compound & symmetry & functional & F K-edge linear dichroism [Mb] & Bethe-Salpeter exciton binding energy Eb of the first F 1s absorption peak [eV] \\
\hline
HgC4F6 & P-1 & BSE on r2SCAN & 6.18 & 3.1 \\
SiC2N6H12F6 & C2/m & BSE on r2SCAN & 1.27 & -0.5 \\
BaCdF4 & Cmc21 & BSE on r2SCAN & 2.95 & 0.9 \\
Rb2PdF6 & P63mc & BSE on r2SCAN & 0.45 & 4.6 \\
SmSF & P4/nmm & BSE on r2SCAN & 1.01 & -2.0 \\
SF6 & C2/m & BSE on r2SCAN & 4.31 & 5.8 \\
GeS2F12 & Pnnm & BSE on r2SCAN & 3.40 & 5.7 \\